compound	case	functional	remark	result
hydrogenated amorphous silicon carbonitride (SiCN:H) with 39% H (modelled as Si36N22C28H54)	reaction Si-CH3 + NH3 → Si-NH2 + CH4 of one molecule with one Si-CH3 bond, at one 1.85 Å bond picked for a low product, with the attacked Si bonded to 2 N and 2 C, and the leaving C to 3 H and 1 Si at angles of 108°, 110° and 114° to the bond, with the molecule beside it, before it reacts	r2SCAN+rVV10	the glass is a bond-switching model	Bader effective charge of the Si being attacked 2.96 e; QTAIM charge of the leaving C atom -0.72 e; net atomic charge of the molecule's N from Bader analysis -1.19 e; q_Bader(transferred H) 0.40 e
SiO2 (amorphous)	reaction Si-O + H2 → Si-H + H-O of one molecule with one Si-O bond, encounter complex before reaction at one typical 1.62 Å bond, first shell of attacked Si: 4 O, of departing O: 2 Si, angle at O 139°	r2SCAN+rVV10	a learned potential made the glass	Bader effective charge of the Si being attacked 3.26 e; QTAIM charge of the leaving O atom -1.64 e; Bader charge on the attacking H atom of the molecule 0.02 e; q_Bader(transferred H) -0.02 e
PSG with a cation fraction P/(P + Si) of 1/9 (model Si32P4O74)	reaction Si-O + HCl → Si-Cl + H-O of one molecule with one Si-O bond, at the saddle point, for one site chosen for a low-lying TS (bond length 1.63 Å, attacked Si neighbors: 4 O, leaving O neighbors: 2 Si, Si–O–Si angle: 127°)	r2SCAN+rVV10	the glass is a bond-switching model	Bader effective charge of the Si being attacked 3.23 e; QTAIM charge of the leaving O atom -1.56 e; net atomic charge of the molecule's Cl from Bader analysis -0.68 e; q_Bader(transferred H) 0.63 e
silicon-rich hydrogenated amorphous silicon nitride (SiN:H) with 13% H (modelled as Si52N56H16)	reaction Si-N + H2 → Si-H + H-N of one molecule with one Si-N bond, at one 1.79 Å bond picked for a low product, with the attacked Si bonded to 3 N and 1 Si, and the leaving N to 3 Si at angles of 111° and 128° to the bond, at the transition state	r2SCAN+rVV10	the glass is a bond-switching model	Bader effective charge of the Si being attacked 1.80 e; QTAIM charge of the leaving N atom -2.13 e; Bader charge on the attacking H atom of the molecule -0.50 e; q_Bader(transferred H) 0.39 e
amorphous Si4O5N2	reaction Si-N + NH3 → Si-NH2 + H-N of one molecule with one Si-N bond, at one 1.81 Å bond picked for a low transition state, with the attacked Si bonded to 2 O and 2 N, and the leaving N to 3 Si at angles of 86° and 150° to the bond, in the product	r2SCAN+rVV10	a learned potential made the glass	Bader effective charge of the Si being attacked 3.19 e; QTAIM charge of the leaving N atom -1.99 e; net atomic charge of the molecule's N from Bader analysis -1.63 e; q_Bader(transferred H) 0.45 e
amorphous SiOC (9 at.% C, no H, modeled as Si42C10O64)	reaction Si-C + H2O → Si-OH + H-C of one molecule with one Si-C bond, at one 1.89 Å bond picked as typical, with the attacked Si bonded to 2 O and 2 C, and the leaving C to 4 Si at angles of 84°, 103° and 112° to the bond, with the molecule beside it, before it reacts	r2SCAN+rVV10	the glass is a bond-switching model	Bader effective charge of the Si being attacked 3.01 e; QTAIM charge of the leaving C atom -2.69 e; net atomic charge of the molecule's O from Bader analysis -1.30 e; q_Bader(transferred H) 0.64 e
organosilica glass (SiCOH) with equimolar CH3 and Si (model composition Si22C22O33H66)	reaction Si-CH3 + HF → Si-F + CH4 of one molecule with one Si-CH3 bond, product configuration for a single 1.85 Å bond chosen for a low saddle-point energy, initial neighbours 2 O and 2 C for the attacked Si, 3 H and 1 Si for the leaving C, angles to the bond at the latter 111°, 111° and 113°	r2SCAN+rVV10	the glass is a bond-switching model	Bader effective charge of the Si being attacked 3.16 e; net atomic charge of the molecule's F from Bader analysis -0.86 e
amorphous SiO2 containing one OH for every six silicon atoms (simulated as Si36O75H6)	reaction Si-OH + NH3 → Si-NH2 + H2O of one molecule with one Si-OH bond, at one 1.62 Å bond picked for a low product, with the attacked Si bonded to 4 O, and the leaving O to 1 H and 1 Si at an angle of 114° to the bond, at the transition state	r2SCAN+rVV10	the glass is a bond-switching model; the highest of 2 saddles	Bader effective charge of the Si being attacked 3.23 e; QTAIM charge of the leaving O atom -1.42 e; net atomic charge of the molecule's N from Bader analysis -1.52 e; q_Bader(transferred H) 0.63 e
Si2N2O (amorphous)	reaction Si-O + HCl → Si-Cl + H-O of one molecule with one Si-O bond, at the transition state for one 1.63 Å bond selected for low TS energy, attacked Si coordinated to 3 O and 1 N, leaving O to 2 Si at 122° to that bond	r2SCAN+rVV10	a learned potential made the glass; the attacked bond doesn't fully break	Bader effective charge of the Si being attacked 3.15 e; QTAIM charge of the leaving O atom -1.56 e; net atomic charge of the molecule's Cl from Bader analysis -0.56 e; q_Bader(transferred H) 0.53 e
Zn2SiO4 (amorphous)	reaction Si-O + HF → Si-F + H-O of one molecule with one Si-O bond, at one 1.65 Å bond picked as typical, with the attacked Si bonded to 4 O, and the leaving O to 1 Si and 2 Zn at angles of 117° and 134° to the bond, with the molecule beside it, before it reacts	r2SCAN+rVV10	a learned potential made the glass	Bader effective charge of the Si being attacked 3.22 e; QTAIM charge of the leaving O atom -1.47 e; net atomic charge of the molecule's F from Bader analysis -0.79 e; q_Bader(transferred H) 0.71 e
amorphous SiN:H network in which H makes up 20% of the atoms (Si44N62H26 cell)	reaction Si-H + NH3 → Si-NH2 + H2 of one molecule with one Si-H bond, at one 1.48 Å bond picked as typical, with the attacked Si bonded to H at 1.48, N at 1.71, N at 1.75 and N at 1.75 Å, and the leaving H to 1 Si, with the molecule beside it, before it reacts	r2SCAN+rVV10	the glass is a bond-switching model	Bader effective charge of the Si being attacked 2.98 e; QTAIM charge of the leaving H atom -0.67 e; net atomic charge of the molecule's N from Bader analysis -1.31 e; q_Bader(transferred H) 0.41 e
Na2Si2O5 (amorphous)	reaction Si-O + H2O → Si-OH + H-O of one molecule with one Si-O bond, at one 1.56 Å bond picked as typical, with the attacked Si bonded to 4 O, and the leaving O to 1 Si and 3 Na at angles of 112°, 113° and 144° to the bond, before the molecule comes	r2SCAN+rVV10	a learned potential made the glass	Bader effective charge of the Si being attacked 3.22 e; QTAIM charge of the leaving O atom -1.60 e
hydrogenated amorphous Si network (H12Si108) in which 10% of the atoms are H	reaction Si-Si + NH3 → Si-NH2 + H-Si of one molecule with one Si-Si bond, at one 2.36 Å bond picked as typical, with the attacked Si bonded to 4 Si, and the leaving Si to 4 Si at angles of 88°, 102° and 111° to the bond, before the molecule comes	r2SCAN+rVV10	a learned potential made the glass	Bader effective charge of the Si being attacked 0.00 e; QTAIM charge of the leaving Si atom 0.04 e
BSG oxide with a 4:15 B-to-Si atomic ratio (simulation cell Si30B8O72)	reaction Si-O + HF → Si-F + H-O of one molecule with one Si-O bond, at a representative 1.63 Å Si–O bond, attacked Si coordinated by 4 O, leaving O by 2 Si, Si–O–Si angle 124°, before adsorption of the molecule	r2SCAN+rVV10	the glass is a bond-switching model	Bader effective charge of the Si being attacked 3.25 e; QTAIM charge of the leaving O atom -1.63 e
porous organosilicate glass (SiCOH) with a CH3:Si ratio of 2:3 (Si27C18O45H54 model)	reaction Si-CH3 + HCl → Si-Cl + CH4 of one molecule with one Si-CH3 bond, once the molecule has reacted with one 1.83 Å bond taken as typical, where the attacked silicon was bonded to 3 O and 1 C and the departing carbon to 3 H and 1 Si, making angles of 110°, 110° and 112° with the bond	r2SCAN+rVV10	the glass is a bond-switching model	Bader effective charge of the Si being attacked 3.20 e; net atomic charge of the molecule's Cl from Bader analysis -0.76 e
a-SiCN:H with 21 at.% H (modeled as Si46N32C26H28)	reaction Si-C + HF → Si-F + H-C of one molecule with one Si-C bond, at one 1.88 Å bond picked as typical, with the attacked Si bonded to 4 C, and the leaving C to 1 H and 3 Si at angles of 92°, 113° and 137° to the bond, at the transition state	r2SCAN+rVV10	the glass is a bond-switching model; the highest of 2 saddles	Bader effective charge of the Si being attacked 2.69 e; QTAIM charge of the leaving C atom -1.92 e; net atomic charge of the molecule's F from Bader analysis -0.83 e; q_Bader(transferred H) 0.35 e
amorphous SiOₓ with x = 1.75 (modelled as Si40O70)	reaction Si-O + NH3 → Si-NH2 + H-O of one molecule with one Si-O bond, at one 1.61 Å bond picked as typical, with the attacked Si bonded to 4 O, and the leaving O to 2 Si at an angle of 142° to the bond, with the molecule beside it, before it reacts	r2SCAN+rVV10	the glass is a bond-switching model; other bonds change too	Bader effective charge of the Si being attacked 3.26 e; QTAIM charge of the leaving O atom -1.64 e; net atomic charge of the molecule's N from Bader analysis -1.28 e; q_Bader(transferred H) 0.43 e
borophosphosilicate glass with three B and two P to 14 Si (modelled as Si28B6P4O75)	reaction Si-O + NH3 → Si-NH2 + H-O of one molecule with one Si-O bond, at one 1.61 Å bond picked as typical, with the attacked Si bonded to 4 O, and the leaving O to 2 Si at an angle of 139° to the bond, at the transition state	r2SCAN+rVV10	the glass is a bond-switching model; a higher saddle may lie on the way	Bader effective charge of the Si being attacked 3.22 e; QTAIM charge of the leaving O atom -1.52 e; net atomic charge of the molecule's N from Bader analysis -1.56 e; q_Bader(transferred H) 0.63 e
non-crystalline SiOₓ of composition x = 1.5 (Si44O66 cell)	reaction Si-Si + HF → Si-F + H-Si of one molecule with one Si-Si bond, at one 2.34 Å bond picked as typical, with the attacked Si bonded to 2 O and 2 Si, and the leaving Si to 4 Si at angles of 96°, 97° and 104° to the bond, with the molecule beside it, before it reacts	r2SCAN+rVV10	the glass is a bond-switching model	Bader effective charge of the Si being attacked 1.57 e; QTAIM charge of the leaving Si atom 0.28 e; net atomic charge of the molecule's F from Bader analysis -0.82 e; q_Bader(transferred H) 0.74 e
a-SiOCN (11 at.% H, Si40O40N18C10H14 supercell)	reaction Si-O + H2 → Si-H + H-O of one molecule with one Si-O bond, reactant complex at a single typical site: bond length 1.62 Å, Si under attack with 3 O and 1 N neighbors, departing O with 2 Si neighbors and a bond angle of 120°	r2SCAN+rVV10	the glass is a bond-switching model	Bader effective charge of the Si being attacked 3.21 e; QTAIM charge of the leaving O atom -1.64 e; Bader charge on the attacking H atom of the molecule -0.01 e; q_Bader(transferred H) 0.02 e
CaMgSi2O6 (amorphous)	reaction Si-O + H2O → Si-OH + H-O of one molecule with one Si-O bond, at one 1.59 Å bond picked as typical, with the attacked Si bonded to 4 O, and the leaving O to 1 Si and 2 Ca at angles of 129° and 130° to the bond, with the molecule beside it, before it reacts	r2SCAN+rVV10	a learned potential made the glass; other bonds change too	Bader effective charge of the Si being attacked 3.23 e; QTAIM charge of the leaving O atom -1.58 e; net atomic charge of the molecule's O from Bader analysis -1.38 e; q_Bader(transferred H) 0.65 e
fluorinated silica glass (SiOF) at 7 at.% F (simulated as Si36F8O68)	reaction Si-F + H2O → Si-OH + HF of one molecule with one Si-F bond, at one 1.58 Å bond picked for a low transition state, with the attacked Si bonded to 1 F and 3 O, and the leaving F to 1 Si, at the transition state	r2SCAN+rVV10	the glass is a bond-switching model	Bader effective charge of the Si being attacked 3.26 e; QTAIM charge of the leaving F atom -0.81 e; net atomic charge of the molecule's O from Bader analysis -1.42 e; q_Bader(transferred H) 0.69 e
Si3N4 (amorphous)	reaction Si-N + HF → Si-F + H-N of one molecule with one Si-N bond, at one 1.66 Å bond picked for a low transition state, with the attacked Si bonded to 4 N, and the leaving N to 3 Si at angles of 113° and 121° to the bond, before the molecule comes	r2SCAN+rVV10	a learned potential made the glass	Bader effective charge of the Si being attacked 3.05 e; QTAIM charge of the leaving N atom -2.33 e
a-SiBCN (8 at.% H, Si28B24N54C8H10 supercell)	reaction Si-N + NH3 → Si-NH2 + H-N of one molecule with one Si-N bond, at one 1.74 Å bond picked as typical, with the attacked Si bonded to 4 N, and the leaving N to 1 B and 2 Si at angles of 116° and 121° to the bond, in the product	r2SCAN+rVV10	the glass is a bond-switching model; other bonds change too; the attacked bond doesn't fully break	Bader effective charge of the Si being attacked 3.10 e; QTAIM charge of the leaving N atom -2.08 e; net atomic charge of the molecule's N from Bader analysis -1.57 e; q_Bader(transferred H) 0.48 e
Hf2Si2O5N2 (amorphous)	reaction Si-O + H2O → Si-OH + H-O of one molecule with one Si-O bond, at the TS geometry for scission of a representative 1.59 Å bond in a 171° Si–O–Si linkage, attacked Si attached to 3 O and 1 N, leaving-group O to 2 Si	r2SCAN+rVV10	a learned potential made the glass; other bonds change too; the highest of 2 saddles; the attacked bond doesn't fully break; a higher saddle may lie on the way	Bader effective charge of the Si being attacked 3.19 e; QTAIM charge of the leaving O atom -1.52 e; net atomic charge of the molecule's O from Bader analysis -1.32 e; q_Bader(transferred H) 0.66 e
a-SiC:H (42 at.% H, Si40C44H60)	reaction Si-CH3 + HF → Si-F + CH4 of one molecule with one Si-CH3 bond, at one 1.85 Å bond picked for a low transition state, with the attacked Si bonded to 4 C, and the leaving C to 3 H and 1 Si at angles of 105°, 111° and 116° to the bond, before the molecule comes	r2SCAN+rVV10	the glass is a bond-switching model	Bader effective charge of the Si being attacked 2.78 e; QTAIM charge of the leaving C atom -0.76 e
La2Si2O7 (amorphous)	reaction Si-O + H2O → Si-OH + H-O of one molecule with one Si-O bond, at one 1.62 Å bond picked for a low product, with the attacked Si bonded to 4 O, and the leaving O to 1 Si and 2 La at angles of 100° and 145° to the bond, at the transition state	r2SCAN+rVV10	a learned potential made the glass; other bonds change too; a higher saddle may lie on the way	Bader effective charge of the Si being attacked 3.20 e; QTAIM charge of the leaving O atom -1.48 e; net atomic charge of the molecule's O from Bader analysis -1.34 e; q_Bader(transferred H) 0.66 e
OSG (SiCOH) with a Si-CH2-Si to Si-O-Si ratio of 1:3 (Si32C16O48H32 cell)	reaction Si-O + HCl → Si-Cl + H-O of one molecule with one Si-O bond, at one 1.63 Å bond picked for a low product, with the attacked Si bonded to 3 O and 1 C, and the leaving O to 2 Si at an angle of 148° to the bond, at the transition state	r2SCAN+rVV10	the glass is a bond-switching model	Bader effective charge of the Si being attacked 3.03 e; QTAIM charge of the leaving O atom -1.48 e; net atomic charge of the molecule's Cl from Bader analysis -0.74 e; q_Bader(transferred H) 0.64 e